Task: estimate the r2SCAN meta-GGA result for orthorhombic Sc2Ru2Al intermetallic [Immm, No. 71] (+1.6% (001) biaxial strain, out-of-plane dimension fixed) (remark: without LO-TO splitting).
Answer: ω_max(Γ) 338 1/cm

Task: estimate the Stillinger-Weber (force field) result for ZnHg3Te4 [R3m] (remark: without LO-TO splitting).
Answer: ω_max(Γ) 262 1/cm

Q: What does PET-OMat-S (machine-learned potential) give for cubic CaLaCuGa intermetallic [F-43m, No. 216] (remark: without LO-TO splitting)?
A: The ω_max(Γ) is 173 1/cm.

Task: estimate the DFT (PBEsol) result for tetragonal SrMgZrPt2 intermetallic [I-4m2, No. 119] (remark: without LO-TO splitting).
Answer: ω_max(Γ) 299 1/cm

Task: estimate the DFT (PBEsol) result for tetragonal AsCuIn2Te2 [I-4m2, No. 119] (remark: without LO-TO splitting).
Answer: ω_max(Γ) 209 1/cm

Q: What does SG4 give for trigonal SrSn2 intermetallic [P-3m1, No. 164] (remark: without LO-TO splitting)?
A: The ω_max(Γ) is 161 1/cm.

Q: What does r2SCAN meta-GGA give for tetragonal Mg4S4TeZn [I-4, No. 82] (remark: without LO-TO splitting)?
A: The ω_max(Γ) is 342 1/cm.

Task: estimate the r2SCAN meta-GGA result for tetragonal Ag2AlBS4 [I-4, No. 82] ((001) biaxial strain, ε = -0.75%) (remark: without LO-TO splitting).
Answer: ω_max(Γ) 605 1/cm

Task: estimate the HSE06 hybrid DFT result for MnFePtGa [F-43m] (on the lattice of MnFeNiGa) (remark: doubtful; without LO-TO splitting).
Answer: ω_max(Γ) 267 1/cm

Q: What does r2SCAN meta-GGA give for Sr2CuO3 [Immm] (+2% uniaxial strain along [001], other dimensions held) (remark: without LO-TO splitting)?
A: The ω_max(Γ) is 520 1/cm.

Q: What does DFT (PBEsol) give for CuPd2In [Fm-3m] (remark: without LO-TO splitting)?
A: The ω_max(Γ) is 192 1/cm.

Q: What does GFN1-xTB (tight binding) give for rhombohedral gallium aluminum phosphide GaAlP2 [R3m, No. 160] (remark: without LO-TO splitting)?
A: The ω_max(Γ) is 371 1/cm.